Computed values

Formula  Space group  System  Theory  Remark  Result
Pt₂GeSn  Pmmn  neutral Pt vacancy defect, pure-element reservoirs, 32-atom supercell  r²SCAN+SOC  doubtful: it includes the strain energy of another functional's geometry  defect formation energy 1.2 eV
Zr₂RuZn₃  R3̄m  neutral Zr antisite on the Ru site, pure-element reservoirs, 24-atom supercell  PET-MAD-S 1.6 (machine-learned potential)  -  defect formation energy 1.3 eV
ScV₂B₆  P6/mmm  vanadium-site Nb, substitution level 1/12  OFR2  -  average DOS within approximately ±0.4 eV of the Fermi level 0.325 states/eV per atom
In₅GaAs₃Sb₃  Pmm2  In-site Si (site 5 of 5), substitution level 1/10  DFT-HSE06  doubtful: it includes the strain energy of another functional's geometry  substitution energy E_sub 1.4 eV
BaCaMgAu₂  I4̄m2  neutral Au vacancy defect, pure-element reservoirs, 25-atom supercell  DFT-r2SCAN  -  defect formation energy 1.8 eV
K₂NbCl₂Br₄(001) slab  C2/m  11.8 Å thick film  TM  -  average DOS within approximately ±0.2 eV of the Fermi level 1.142 states/eV per atom
HfZrIr₄Zn₂  P4/mmm  Zr-site Sc, substitution level 1/4  r²SCAN+SOC  doubtful: it includes the strain energy of another functional's geometry  substitution energy E_sub 0.0 eV
TiV₃(100) slab  P4/nmm  8.9 Å thick film  MS-B86bl  -  E_vac − EF 3.4 eV
IrSn  P3̄m1  Ir-site Ru, substitution level 1/18  DFT-PBEsol  -  substitution energy E_sub 0.7 eV
Pd₃InSn₂  C2/m  -  OFR2  -  average DOS within approximately ±0.4 eV of the Fermi level 0.453 states/eV per atom
PoSe3  Im-3m  -  DFT-HSE06  doubtful: it includes the strain energy of another functional's geometry  heat of formation 0.3 eV/atom
BiAlTe3  P21/m  -  DFT-HSE06  -  electron effective mass m* 0.24 mₑ
Sc₃AsTe  P2₁/m  Sc-site La (12-fold site), substitution level 1/18  optB88-vdW  -  average DOS within approximately ±0.4 eV of the Fermi level 0.857 states/eV per atom
CrTaC₂(110) slab  P4/mmm  4.3 Å thick film  DFT-HSE06  -  average DOS within approximately ±0.2 eV of the Fermi level 0.189 states/eV per atom
LiAgMoO4  I-4  (100) surface, 7.6 Å film  DFT-PBEsol  -  E_vac − E_VBM 6.8 eV
Hf₂TiTe₆  P3̄m1  -  r²SCAN+D3(BJ)  -  average DOS within approximately ±0.4 eV of the Fermi level 0.314 states/eV per atom
hexagonal Mg₃BN₃  -  Mg-site Mn (3-fold site), substitution level 1/24  r²SCAN+rVV10  -  computed widest gap in the density of states around EF 0.887 eV; computed HOMO-LUMO gap 0.170 eV
Ti₄TaAl₅  P2/m  -  OFR2  -  average DOS within approximately ±0.4 eV of the Fermi level 0.759 states/eV per atom
In₄Ga₂As₅Sb  P2  neutral As vacancy defect (site 2 of 3), 24-atom simulation cell  DFT-r2SCAN  -  mean outward relaxation of the nearest neighbours around the defect -0.182 Å; maximum host-atom displacement Δr_max 0.819 Å
Li₂BaAs₂  I4/mmm  -  DFT-r2SCAN  -  computed widest gap in the density of states around EF 0.360 eV; computed HOMO-LUMO gap 0.360 eV
Fe₄PtNi₃(112̄0) slab  R3m  6.4 Å thick film  DFT-PBEsol  doubtful: the cells may differ in a second way, such as a distortion that only some of them made, so their differences needn't come from the stated change  magnetic moment per atom 1.7 μB/atom
Ba₂NiGe(112̄0) slab  R3m  8.5 Å thick film  DFT-r2SCAN  -  E_vac − EF 2.3 eV
BaSr₃Cu₂As₂O₂  Pm  -  DFT-PBEsol  doubtful  average high-frequency dielectric constant 9.269; polarization-averaged long-wavelength refractive index 3.045
TaNb₅Mo₆(001) slab  Immm  13.5 Å thick film  DFT-r2SCAN  -  specific surface energy 2.7 J m-2